DFT results

r2SCAN+rVV10 predicts that a ferroelectric Pca2_1 Hf0.5Zr0.5O2(111) film sandwiched between Ru(0001) electrodes under short-circuit conditions (6 cation planes thick, ordered alloy, hcp Ru strained to fit the film, abrupt single-domain model, polarization counted from cubic fluorite, with 1/2 O added for each outermost cation at its top interface, polarized away from the top interface, at the interface that the polarization points toward) (remark: not checked against measurements) has a density of atomic contacts across the interface between film-side Hf and electrode-side Ru of 13.3 per nm², a min. contact length (film Hf to electrode Ru) of 3.02 Å and a mean interfacial bond length between film Hf and electrode Ru of 3.32 Å.